DFT results

MgZnO2 [C2/m] was studied in PBE, where its lowest optical phonon at the zone centre (negative if imaginary) equals 129.2 cm⁻¹ and its mean electronic relative permittivity equals 4.193.
NiSi [Pmmn] was studied in PBEsol, where its density of states within about 0.2 eV of the Fermi level equals 0.275 states/eV per atom and its mean Fermi velocity equals 5.860 10⁵ m/s.
Within PET-MAD-S 1.6 (machine-learned potential), Al5C3N [#194] (+2% strain applied along the [0001] axis) is found to have an energy relative to the unstrained cell of 3.929 meV/atom and a uniaxial stress, positive in tension of 5.583 GPa.
Mo4Re [#12] was studied in PBEsol, where its lattice constant a equals 12.85 Å, its lattice constant b equals 4.409 Å, its lattice constant c equals 2.707 Å, its density equals 12.46 g/cm³, its mean distance to the nearest neighbour equals 2.684 Å and its β of the conventional cell equals 98.05 °.
MgZn2O3 [#146] was studied in PBE, where its mean electron mass equals 0.23 m_e.
Within PBE, Hg2PBr [P3m1] is found to have a density of states within about 0.2 eV of the Fermi level of 0.286 states/eV per atom and a mean Fermi velocity of 6.110 10⁵ m/s.
InAlN2 [#156] (+2% strain applied along the [0001] axis) was studied in PBE, where its energy relative to the unstrained cell equals 4.451 meV/atom and its uniaxial stress, positive in tension equals 5.535 GPa.
Ba2ZrTiO6 [#123] (-1.5% strain applied along the [110] axis) was studied in revTPSS, where its energy relative to the unstrained cell equals 2.770 meV/atom and its uniaxial stress, positive in tension equals -3.944 GPa.
Nb3WO8 [#12] ([010] axis strained by +1.5%, remaining dimensions unchanged) was studied in PBEsol, where its mean distance to the nearest neighbour equals 2.008 Å, its shortest distance from O to its first shell of neighbours equals 1.975 Å and its longest distance from O to its first shell of neighbours equals 2.084 Å.
SnHfN2 [#46] was studied in PBEsol, where its hole mass (harmonic mean over directions) equals 0.686 m_e.
Within PBE, CsCl-type LiAg (remark: doubtful) is found to have a mean Fermi velocity of 8.932 10⁵ m/s.
In2Ga3As5 [#5] (-2.4% strain applied along the [100] axis) was studied in PBE+D3, where its energy relative to the unstrained cell equals 3.377 meV/atom and its uniaxial stress, positive in tension equals -1.753 GPa.
Within PBEsol, LaHg3 [#221] is found to have a bulk modulus of 60 GPa.
Within PBE+D3(BJ), SnSb2O6 [#146] ([11-20] axis strained by +1.5%, remaining dimensions unchanged) is found to have a mean electron mass of 1.36 m_e.
Li2NbTaO6 [#146] was studied in LDA, where its energy of formation equals -2.94 eV/atom.
Within PBE+rVV10L, In3SbSe3Te3 [#6] is found to have a density of states within about 0.2 eV of the Fermi level of 0.184 states/eV per atom.
ZrPt2NiSi4 [#6] was studied in r²SCAN (remark: doubtful: it includes the strain energy of another functional's geometry), where its energy of formation equals -0.48 eV/atom.
Within GW (G₀W₀@PBEsol), CrO3 [#40] (under biaxial strain of +1.6% in the (010) plane) is found to have a calculated smallest direct gap of 4.115 eV. Experimentally, unstrained CrO3 (Ama2) has a band gap of 2.0 eV.
Within MACE-MPA-0 (machine-learned potential), Zr4CN3 [#65] (under biaxial strain of +1.5% in the (001) plane) is found to have a volume of 12.6 Å³/atom.
InGaAlSb3 [#44] was studied in PET-OMat-S (machine-learned potential) (remark: without LO-TO splitting), where its top optical phonon equals 306 cm-1.
AlGa2P3 [I-4m2] (+1% biaxial strain in the (001) plane) was studied in HSE06@PBE, where its calculated band gap equals 2.15 eV.
Within bond-order (force field), CdZn3Te4 [#156] (under biaxial strain of +2.4% in the (0001) plane) is found to have an energy relative to the unstrained cell of 7.699 meV/atom and a mean in-plane stress, positive in tension of 1.701 GPa.
Within PET-OMat-S+D3(BJ) (machine-learned potential), ScNbO4 [#115] (P = 2 GPa) is found to have a volume of 10.6 Å³/atom.
TiSnSe [#156] was studied in PBE, where its volume equals 22.3 Å³/atom.